{"formula": "Sc2N", "sg": "R-3m", "xc": "LDA (VWN)", "average DOS within approximately ±0.2 eV of the Fermi level [states/eV per atom]": 0.890}
{"formula": "Fr2MoOI5", "sg": "I4mm", "case": "-3% uniaxial strain along [110]", "xc": "r²SCAN", "remark": "not the ground state", "volume per atom [A^3/atom]": 43.9}
{"formula": "CuSn2", "sg": "Fm-3m", "xc": "LDA", "lowest optical phonon frequency at Γ (imaginary shown as negative) [cm^-1]": 119.4}
{"formula": "TiAl2", "sg": "Cmcm", "case": "on the lattice of MoAl2", "xc": "HSE06", "average DOS within approximately ±0.2 eV of the Fermi level [states/eV per atom]": 0.459}
{"formula": "lanthanum orthoniobate (LaNbO4)", "sg": "I41/a", "case": "+1.6% biaxial strain in the (001) plane, other dimensions held", "xc": "GGA-PBEsol", "lowest optical phonon frequency at Γ (imaginary shown as negative) [cm^-1]": 89.99, "average electronic part of the relative permittivity": 4.700, "long-wavelength refractive index n_∞ averaged over polarisation directions": 2.168, "optical anisotropy Δn (n_e − n_o)": -0.058, "measured": "unstrained LaNbO4 (fergusonite, C2/c): refractive index 2.094 (single crystal, middle principal value)"}
{"formula": "ZnBe4Se2Te3", "sg": "I-4m2", "xc": "r²SCAN", "mass density [g/cm3]": 4.959, "average nearest-neighbor distance ⟨d_NN⟩ [Å]": 2.373, "cell length a [Å]": 3.928, "unit-cell parameter c [Å]": 27.88, "average of the 4 shortest interatomic distances from the Be site [Å]": 2.370}
{"formula": "aluminium monosulfide (AlS)", "sg": "C2/m", "xc": "rVV10", "calculated bandgap [eV]": 1.45}
{"formula": "V3ZnCu", "sg": "I4mm", "xc": "PET-OMat-S (machine-learned potential)", "elastic stiffness constant C44 [GPa]": 48.83, "isotropic Poisson ratio (VRH)": 0.335, "v_L (polycrystal) [km/s]": 5.600, "shear sound speed (polycrystalline) [km/s]": 2.788, "θ_D from the mean sound velocity [K]": 392.5}
{"formula": "In3AlP2Sb2", "sg": "P3m1", "case": "on the lattice of Ga3AlP2Sb2", "xc": "r2SCAN+SOC", "calculated bandgap [eV]": 0.00}
{"formula": "LaLuV2O8", "sg": "I-4m2", "case": "+1% biaxial strain in the (001) plane", "xc": "PET-MAD-S 1.6 (machine-learned potential)", "E_strained − E_unstrained [meV/atom]": 1.794, "mean biaxial stress (tension positive) [GPa]": 2.014}
{"formula": "Cs2Ag2HfS4", "sg": "C222", "xc": "HSE06", "volume per atom [A^3/atom]": 30.1}
{"formula": "Nb7Ta", "sg": "I4/mmm", "xc": "HSE06", "average DOS within approximately ±0.2 eV of the Fermi level [states/eV per atom]": 1.157}
{"formula": "LaPdMnGe2", "sg": "I-4m2", "xc": "GGA-PBEsol", "E_f [eV/atom]": -0.68}
{"formula": "Mg2Cd2ZnS5", "sg": "I-4m2", "xc": "PET-MAD-S 1.6 (machine-learned potential)", "arithmetic mean of the Voigt and Reuss shear moduli [GPa]": 20.37, "Hill-averaged Young's modulus [GPa]": 55.08, "elastic stiffness constant C11 [GPa]": 95.71, "elastic stiffness constant C12 [GPa]": 34.00, "elastic stiffness constant C13 [GPa]": 54.53, "elastic stiffness constant C33 [GPa]": 79.99}
{"formula": "BaAl", "sg": "I4/mmm", "xc": "rMGGAC", "average DOS within approximately ±0.2 eV of the Fermi level [states/eV per atom]": 0.882}
{"formula": "CuBS2", "sg": "I-42d", "case": "+1.5% uniaxial strain along [001]", "xc": "GGA-PBEsol", "volume per atom [A^3/atom]": 13.8}
{"formula": "Na2CdSnSTe3", "sg": "Cm", "case": "on the lattice of Na2ZnSnSTe3", "xc": "GGA-PBEsol", "lowest optical phonon frequency at Γ (imaginary shown as negative) [cm^-1]": 26.77}
{"formula": "PdZn2", "sg": "P-3m1", "xc": "LDA", "average DOS within approximately ±0.2 eV of the Fermi level [states/eV per atom]": 0.336, "average electron speed at the Fermi level [10⁵ m/s]": 8.678}
{"formula": "TiCuAl6", "sg": "Cmmm", "xc": "rSCAN", "average DOS within approximately ±0.2 eV of the Fermi level [states/eV per atom]": 0.653}
{"formula": "Zr6CN5", "sg": "R32", "case": "on the lattice of Nb6CN5", "xc": "r2SCAN+rVV10", "average DOS within approximately ±0.4 eV of the Fermi level [states/eV per atom]": 0.496}
{"formula": "BaRh3B2", "sg": "P6/mmm", "case": "+2% biaxial strain in the (0001) plane", "xc": "mBEEF", "average DOS within approximately ±0.2 eV of the Fermi level [states/eV per atom]": 0.273, "E_strained − E_unstrained [meV/atom]": 12.37, "mean biaxial stress (tension positive) [GPa]": 7.472}
{"formula": "Zr2Ir3Cd2", "sg": "R-3m", "case": "+2.4% uniaxial strain along [1-100]", "xc": "rMS-RPBEl", "average DOS within approximately ±0.2 eV of the Fermi level [states/eV per atom]": 0.511}
{"formula": "CuPS", "sg": "Pnma", "xc": "r²SCAN", "E_f [eV/atom]": -0.31}
{"formula": "KSbTe2", "sg": "R3m", "xc": "r²SCAN", "mass density [g/cm3]": 4.790, "average nearest-neighbor distance ⟨d_NN⟩ [Å]": 3.213, "cell length a [Å]": 4.464, "unit-cell parameter c [Å]": 25.07, "average of the 6 shortest interatomic distances from the K site [Å]": 3.557}
{"formula": "Ga4PAsSb2", "sg": "Amm2", "xc": "r2SCANh", "calculated bandgap [eV]": 0.81}
{"formula": "Mg5CdS6", "sg": "C2/m", "xc": "PET-OMAD-S (machine-learned potential)", "E_f [eV/atom]": -1.33}
{"formula": "magnesium tin nitride (MgSnN2)", "sg": "R3m", "xc": "r²SCAN", "remark": "without LO-TO splitting", "highest Γ-point phonon frequency [cm^-1]": 682}
{"formula": "TaTiPd2Cu2Al2", "sg": "P-4m2", "xc": "GGA-PBEsol", "volume per atom [A^3/atom]": 14.3}
{"formula": "Li2AgBiS4", "sg": "I-42m", "xc": "GGA-PBEsol", "E_f [eV/atom]": -0.51}
{"formula": "ZrIn2Al", "sg": "I-4m2", "xc": "GGA-PBEsol", "average DOS within approximately ±0.2 eV of the Fermi level [states/eV per atom]": 0.358, "average electron speed at the Fermi level [10⁵ m/s]": 6.082, "arithmetic mean of the Voigt and Reuss shear moduli [GPa]": 62.77, "Hill-averaged Young's modulus [GPa]": 154.2, "elastic stiffness constant C11 [GPa]": 159.2, "elastic stiffness constant C12 [GPa]": 87.71}
{"formula": "KSrHgBi", "sg": "F-43m", "xc": "r²SCAN", "volume per atom [A^3/atom]": 34.4}
{"formula": "KAuC2", "sg": "P42/mmc", "xc": "r²SCAN", "lowest optical phonon frequency at Γ (imaginary shown as negative) [cm^-1]": 25.05}